First-principles data

| Compound | Symmetry | Functional | Result |
|---|---|---|---|
| MgMnGa2 | P4/mmm | DFT (r2SCAN) | unscreened free-electron (Drude) plasma energy 5.51 eV; lowest principal unscreened plasma frequency 5.37 eV; lowest plasmon energy ħω_pl 14.41 eV; quasi-static Q_LSPR (−ε1/ε2) at 633 nm 0.27; solar absorptance of an opaque sample 32 %; T_lum (film thickness 10 nm) 14 % |
| orthorhombic Ti4TaCo | Cmmm | DFT (r2SCAN) | Ti 3d partial density of states at the Fermi level per eV per Ti atom 1.00; Ta 5d partial density of states at the Fermi level per eV per Ta atom 0.94; Co 3d partial density of states at the Fermi level per eV per Co atom 0.28 |
| cubic V6SnSb | Pm-3 | DFT (r2SCAN) | ε2 at 0.5 eV excluding the intraband (Drude) term 59; ε2 at 0.75 eV excluding the intraband (Drude) term 44; ε2 at 1 eV excluding the intraband (Drude) term 39; ε2 at 1.25 eV excluding the intraband (Drude) term 45; ε2 at 1.5 eV excluding the intraband (Drude) term 38; ε2 at 2 eV excluding the intraband (Drude) term 30 |
| trigonal Ba3MnGe2O8 | P-3m1 | r2SCAN+U | magnitude of e²qQ/h at the Ge site 32.3 MHz; highest nuclear quadrupole resonance frequency of germanium 5.39 MHz |
| tetragonal Mg | I4/mmm | DFT (r2SCAN) | dNN(Mg–Mg) 3.08 Å |
| Cs2Bi2PuS6 | C2/m | r2SCAN+rVV10 | Pu 5f PDOS per atom integrated over occupied states 5.0; occupied Pu 5f band center relative to the valence band maximum -1.26 eV; S 3p PDOS per atom integrated over occupied states 4.7; occupied S 3p band center relative to the valence band maximum -1.97 eV |
| Ca2ZnRuO6 | C2/m | DFT (r2SCAN) | calculated Eg 0.00 eV |
| rhombohedral La3Rh7Pd2 | R-3m | DFT (r2SCAN) | avg. Bader vol. (La) 19.8 Å³; avg. Bader vol. (Rh) 18.0 Å³; avg. Bader vol. (Pd) 17.0 Å³ |
| hexagonal LaHTe | P-6m2 | DFT (r2SCAN) | conduction-band effective mass 0.36 m0 |
| tetragonal Ti4Co5Ga | P4/mmm | DFT (r2SCAN) | Ga 4p PDOS per atom integrated over occupied states 2.5; normalized first moment of the occupied Ga 4p projected density of states about EF -4.01 eV |
| LiHfAl6 | P4/mmm | DFT (r2SCAN) | ε2 at 3 eV excluding the intraband (Drude) term 22; ε2 at 5 eV excluding the intraband (Drude) term 6.5 |
| MnRh4Ge2 | R-3m | DFT (r2SCAN) | Mn 3d partial density of states at the Fermi level per eV per Mn atom 0.31; Rh 4d partial density of states at the Fermi level per eV per Rh atom 0.34; Ge 4s partial density of states at the Fermi level per eV per Ge atom 0.033; Ge 4p partial density of states at the Fermi level per eV per Ge atom 0.14 |
| trigonal TlScGeI6 | P312 | r2SCAN+rVV10 | conduction-band effective mass 4.90 m0 |
| tetragonal ZrNbAu2Ge4 | P4mm | DFT (r2SCAN) | unscreened free-electron (Drude) plasma energy 3.05 eV; lowest principal unscreened plasma frequency 2.16 eV; lowest plasmon energy ħω_pl 16.79 eV; solar absorptance of an opaque sample 41 %; T_lum (film thickness 10 nm) 15 %; width of the hyperbolic region 0.00 eV |
| tetragonal La2Pd3PtP4 | P-4m2 | DFT (r2SCAN) | La 5d partial density of states at the Fermi level per eV per La atom 0.26; La 4f partial density of states at the Fermi level per eV per La atom 0.073; Pd 4d partial density of states at the Fermi level per eV per Pd atom 0.21; Pt 5d partial density of states at the Fermi level per eV per Pt atom 0.34; P 3p partial density of states at the Fermi level per eV per P atom 0.27 |
| orthorhombic Ti2TaAl3 | Cmmm | DFT (r2SCAN) | electric field gradient Vzz at Ti 3.09 ×10²¹ V/m²; EFG asymmetry parameter η at the Ti site 0.01; magnitude of e²qQ/h at the Ti site 18.5 MHz; highest nuclear quadrupole resonance frequency of titanium 3.96 MHz; electric field gradient Vzz at Ta 12.1 ×10²¹ V/m²; EFG asymmetry parameter η at the Ta site 0.07 |